Simulation summary

crystal	symmetry	system	theory	result	lab value
Bi2CuO4	P4/ncc	-	HSE06	theoretical least direct gap 3.32 eV; density 8.45 g/cm³; energy above competing phases -26 meV/atom	density = 8.5 g/cm³ (kusachiite)
InNaS$_{2}$	R-3m, No. 166	-	r2SCAN+rVV10	theoretical least direct gap 2.52 eV	-
TlAg3MgTiO6	P-6c2	-	HSE06	theoretical least direct gap 2.37 eV; theoretical band gap with spin-orbit coupling 2.32 eV; density 7.06 g/cm³; energy above competing phases 35 meV/atom	-
HfBaTe$_{3}$	Pnma, No. 62	-	r²SCAN	theoretical least direct gap 0.17 eV; theoretical band gap with spin-orbit coupling 0.11 eV	-
WLa$_{2}$O$_{6}$	P2$_{1}$2$_{1}$2$_{1}$, No. 19	-	HSE06	theoretical least direct gap 4.86 eV	-
RbSn	I41/acd	-	HSE06	theoretical least direct gap 1.34 eV; theoretical band gap with spin-orbit coupling 1.20 eV; density 3.96 g/cm³; energy above competing phases -124 meV/atom	-
Al$_{2}$BaC$_{2}$	P-3m1, No. 164	-	HSE06	theoretical least direct gap 0.80 eV; theoretical band gap with spin-orbit coupling 0.29 eV	-
InCdAsTe	Pmc2$_{1}$, No. 26	-	HSE06	theoretical least direct gap 0.56 eV; theoretical band gap with spin-orbit coupling 0.35 eV	-
Th$_{2}$KO$_{2}$Te$_{2}$Cl	P4/nmm, No. 129	-	HSE06	theoretical least direct gap 1.21 eV; theoretical band gap with spin-orbit coupling 0.83 eV	-
CaCl2-type platinum(IV) oxide	-	-	HSE06	theoretical least direct gap 2.19 eV	-
Nb$_{6}$I$_{13}$F	Aea2, No. 41	-	HSE06	theoretical least direct gap 0.99 eV; theoretical band gap with spin-orbit coupling 0.99 eV	-
Pa$_{3}$TlO$_{8}$	P6$_{3}$/mmc, No. 194	-	HSE06	theoretical least direct gap 2.88 eV	-
Al$_{2}$Ca$_{5}$As$_{6}$	Pbam, No. 55	-	HSE06	theoretical least direct gap 0.95 eV; theoretical band gap with spin-orbit coupling 0.94 eV	-
B5C2N5	P2/c	-	HSE06	theoretical least direct gap 2.35 eV	-
Co$_{6}$O$_{7}$	C2/m, No. 12	-	r2SCAN+U+rVV10	theoretical least direct gap 0.52 eV	-
Sn$_{2}$KRbO$_{3}$	R-3m, No. 166	-	HSE06	theoretical least direct gap 1.59 eV; theoretical band gap with spin-orbit coupling 1.49 eV	-
AuCoO$_{2}$	P6$_{3}$/mmc, No. 194	spin polarisation off	r2SCAN+rVV10	theoretical least direct gap 1.43 eV	-
LiBSe$_{2}$	P-4m2, No. 115	-	HSE06	theoretical least direct gap 2.13 eV	-
ReBi$_{3}$BaNa$_{2}$O$_{13}$	P-3, No. 147	-	HSE06	theoretical least direct gap 2.71 eV; theoretical band gap with spin-orbit coupling 2.69 eV	-
Ba$_{2}$TiO$_{4}$ (barium orthotitanate)	I4/mmm, No. 139	-	HSE06	theoretical least direct gap 3.48 eV	-
CaH2	Fm-3m	-	HSE06	theoretical least direct gap 4.17 eV	-
Rb2Sn2O3	R-3m	-	HSE06	theoretical least direct gap 1.79 eV; theoretical band gap with spin-orbit coupling 1.69 eV; density 4.57 g/cm³; energy above competing phases -57 meV/atom	-
Zn$_{2}$Mg$_{5}$O$_{7}$	R-3m, No. 166	-	HSE06	theoretical least direct gap 4.37 eV; density 4.59 g/cm³; energy above competing phases 38 meV/atom	-
Ca$_{4}$H$_{8}$N$_{2}$	C2/m, No. 12	-	r²SCAN	theoretical least direct gap 3.01 eV	-